Formula; Symmetry; System; Theory; Lowest q = 0 optical phonon frequency ν_opt (minus sign if imaginary) [cm^-1]
MgLaCo2P2; P-3m1; -; r2SCAN; 104.2
CdZn3S3Te; P3m1; at 0.5 GPa; PBEsol; 36.80